r2SCAN meta-GGA gives Cu₂GeSTe₃Zn (Cm) (ε_biax = +2.4% in the (001) plane, all other strains zero) a density of states within about 0.2 eV of the Fermi level of 0.054 states/eV per atom, an energy relative to the unstrained cell of 10.55 meV/atom and a mean in-plane stress, positive in tension of 2.767 GPa. r2SCAN meta-GGA predicts that Al₂INaS₃ (Cm) has a theoretical smallest direct gap of 2.987 eV. HSE06 hybrid DFT gives BaSrAu2S2F2 (P4mm) a volume of 19.9 Å³ per atom. r2SCAN meta-GGA predicts that AgNbWO6 (P-421m) has a theoretical smallest direct gap of 2.499 eV.